Task: estimate the DFT-PBE result for PtPdF8 in C2, no. 5 (+0.5% uniaxial strain along [100]).
Answer: distance from platinum to the furthest atom in its first coordination sphere 2.041 angstrom and average transverse strain -0.195 %